Simulation summary

LAK + Landauer transport predicts that the (112̄1) symmetric tilt grain boundary about the [11̄00] axis in hcp Os (remark: the same calculation in r2SCAN missed its lab check) has a specific resistance of 0.587 fΩ m², a mean electron reflection probability of 41.7 % and a Landauer conductance per area of 0.7116 ×10¹⁵ S/m².

DD-PBE0 on HSE06 geometries gives a substitutional In dopant neighboring a Si self-interstitial (In_Si–Siᵢ) in silicon-I (charge 0, spin 1/2, about Cs symmetry, nucleus: In with 5 Si at 2.44 to 2.79 Å, part of the defect, 2.52 Å from the atom with the most spin) (remark: probably depends on the cell's size; the isotropic part lacks core polarization) an isotropic ¹¹⁵In hyperfine coupling a of 30.1 MHz and an axial ¹¹⁵In hyperfine coupling b (A∥ = a + 2b) of 15.1 MHz.

PBEsol gives a perovskite superlattice with SrTiO₃ and LaScO₃ layered parallel to the (111) plane (2 and 2 cation planes in turn, stress-free, space group P1) (remark: not checked against measurements) a lowest zone-center optical phonon (40-atom cell, no LO-TO splitting) of 71 cm-1 and a highest zone-center optical phonon (40-atom cell, no LO-TO splitting) of 763 cm-1.

r2SCAN+rVV10 predicts that the P42/nmc tetragonal modification of Hf₀.₂₅Zr₀.₇₅O₂ (stress-free, one quasi-random Zr24Hf8O64 cell) (remark: this method missed its lab check) has an energy relative to the polar Pca21 phase of 40.3 meV per formula unit.

RPBE//rev-vdW-DF2 predicts that the reaction Rh(Me-amd)(CO)2* + H* → Rh(CO)2* + HMe-amd* on Rh(111) (HMe-amd: N,N'-dimethylacetamidine, Me-amd: N,N'-dimethylacetamidinate) (remark: DFT didn't follow the whole path) has an activation barrier from the separately adsorbed reactants of 0.70 eV.

r2SCAN+rVV10 gives one Mo atom on free-standing graphene with a single C vacancy, at 2% biaxial tension (at the transition state for passing through) a distance from the sheet's mid-plane of 0.00 Å, a Bader charge of Mo of 1.39 e, a Hirshfeld moment of Mo of 1.34 μB, a net spin moment of 2 μB, a shortest Mo-C distance of 1.83 Å and a deformation energy of the sheet of 2.19 eV.

r2SCAN predicts that an O atom (bonded to 2 In and 1 Ga; 3.69 Å from the defect) at interstitial H (charge -1; as a hydroxyl; nearest metals Zn at 2.4 Å, Zn at 2.6 Å, In at 2.8 Å, Zn at 3.2 Å and In at 3.3 Å) in low-density amorphous structure of InGaZnO₄ at 5.53 grams per cubic centimetre (remark: such values missed their lab check; a learned potential made the glass; metals trap two of the electrons, and in HSE06 such forms are almost never as stable as charge +1) has a quadrupole coupling C_Q of ¹⁷O of 5.66 MHz and a field-gradient asymmetry η of 0.14.

r2SCAN+rVV10//rev-vdW-DF2 gives decomposition of adsorbed Co(CH₂CCH₂)(CO) to adsorbed Co(CH₂CCH₂) and adsorbed CO on the Co(0001) surface (remark: this method puts whole depositions too far uphill) a reaction energy (each species adsorbed separately) of 0.00 eV.

PBEsol on HSE06 geometries gives a vacancy of Ge in α-quartz GeO2 (space group P3121) (charge -3, spin 1/2, about C1 symmetry, nucleus: O with 2 Ge at 1.74 to 1.91 Å, part of the defect, 3.72 Å from the atom with the most spin) (remark: this charge is never the stable one; another electronic state than HSE06's) an isotropic ¹⁷O hyperfine coupling a of -1.39 MHz, an axial ¹⁷O hyperfine coupling b (A∥ = a + 2b) of -7.26 MHz, a quadrupole coupling eQVzz/h of ¹⁷O of -5.39 MHz and a net spin on the atom (in its Voronoi cell) of 0.047 electrons.

harmonic transition-state theory on r2SCAN+rVV10//rev-vdW-DF2 predicts that the surface reaction CH₃NCCH₂* + O* ⟶ CH₃NCCH* + OH* on the Ru(101̄1) slab (remark: the same calculation in rev-vdW-DF2 missed its lab check on barriers) has a log10 of the forward rate constant in s⁻¹ (200 °C, per site at unit coverages) of -2.3, a log10 of the forward rate constant in s⁻¹ (300 °C, per site at unit coverages) of 0.4, a log10 of the forward rate constant in s⁻¹ (400 °C, per site at unit coverages) of 2.3 and a log10 of the backward rate constant in s⁻¹ (300 °C, per site at unit coverages) of 1.1.

LAK on r2SCAN geometries gives an O atom (neighbours Ga at 1.83 Å (which has 4 O), Ga at 1.84 Å (5 O), Zn at 1.98 Å (4 O); 3.17 Å from the defect) at an O vacancy holding one H (charge +1; as H on metal; the missing O was bonded to 1 In and 2 Ga; nearest metals Ga at 1.8 Å, In at 2.1 Å, Ga at 2.8 Å, Ga at 3.2 Å and Ga at 3.2 Å) in a-InGaZnO (In:Ga:Zn = 1:3:2) (remark: such values missed their lab check; a learned potential made the glass; the sign means little, as η is near 1) a quadrupole coupling C_Q of ¹⁷O of -3.66 MHz and a field-gradient asymmetry η of 0.98.

harmonic transition-state theory on optB88-vdW//rev-vdW-DF2 gives the reaction C2* → 2 C* on Si-terminated C49-TiSi2(021) (axes a < c < b) (remark: the same calculation in rev-vdW-DF2 missed its lab check on barriers) a log10 of the forward rate constant in s⁻¹ (200 °C) of 4.9, a log10 of the forward rate constant in s⁻¹ (300 °C) of 6.4, a log10 of the forward rate constant in s⁻¹ (400 °C) of 7.5 and a log10 of the backward rate constant in s⁻¹ (300 °C, per site at unit coverages) of -2.6.